DFT results

one Y atom on free-standing monolayer 1T-PtS2 with one S vacancy in the upper face, where it lands from above
functional: r2SCAN+rVV10
remark: this method missed its lab check
h above the central plane of the sheet: 1.66 Å